First-principles data

- cubic ReO3 (space group Pm-3m): r²SCAN electron-phonon coupling constant λ 0.232, conduction-electron mean free path at room temperature 22.94 nm
- AuAg2RbS2 (space group C2/m), +1.6% biaxial strain in the (010) plane, other dimensions held: GGA-PBEsol static relative permittivity 9.4
- In2LiAsTe2 (space group I-4m2): BEEF-vdW (remark: without LO-TO splitting) highest optical phonon frequency at Γ 335 cm-1
- Hg4Se3S (space group Amm2), at 3 GPa: GGA-PBEsol volume per atom 27.8 Å³/atom
- Ti3ZrMg2O10 (space group Cm): HSE calculated Eg 4.73 eV
- Sc2Ba2O5 (space group P4/mmm): MACE-MPA-0+D3(BJ) (machine-learned potential) formation energy per atom -3.33 eV per atom
- Zr2CaTeO8 (space group Cmmm), -1.5% biaxial strain in the (001) plane: HSEsol (remark: without LO-TO splitting) highest optical phonon frequency at Γ 858 cm-1
- RuSi2 (space group P4/mmm): GGA-PBEsol formation energy per atom -0.49 eV per atom; vs experiment: RuSi2 (phase not stated): formation enthalpy -16 kcal/mol (298 K)
- InAg5 (space group R32): HSE calculated Eg 0.00 eV
- PtMgCaGe2 (space group I-4m2): GGA-PBEsol elastic constant C33 175.4 GPa, elastic constant C44 50.26 GPa, direction-averaged Drude plasma frequency 4.372 eV, ab-plane unscreened plasma frequency 4.527 eV, Drude plasma frequency for light polarized along c 4.042 eV, direction-averaged ρλ 18.80 10⁻¹⁶ Ω m²
- Nb2CuS5O (space group P1), +3% uniaxial strain along [010]: GGA-PBEsol lowest ω_opt(Γ) (< 0 if imaginary) 75.51 cm-1
- ZnLuAsO (space group R-3m): GGA-PBEsol hole effective mass mh* harmonically averaged over directions 0.288 m0, isotropic shear modulus μ (Hill approximation) 54.89 GPa, E_VRH 139.8 GPa, elastic constant C11 179.9 GPa, elastic constant C12 72.27 GPa